Formula; Symmetry; Functional; Result
NaAg3Th2O6; No. 12; DFT (r2SCAN); calculated minimum direct energy gap 2.97 eV
LiBaCuTe2; No. 70; hybrid DFT (HSE06); "calculated minimum direct energy gap 1.33 eV; calculated band gap with SOC 1.16 eV"